Simulation summary

Task: estimate the RPBE on r2SCAN geometries result for the recoil ejection of Cl from the surface of Si(100)-(2×1):H surface (initially one H per dimer atom) with HCl added at a coverage of 3.4 nm⁻² (kick along the outward normal to the Cl atom, which has 1 Cl-Si bond to the surface and is outermost, 1.18 nm² cell at 0 K) (remark: the same calculation in r2SCAN missed its lab check on differences between elements' cohesive energies).
Answer: frozen-atom removal energy (to take neutral Cl far away with every atom frozen) 4.19 eV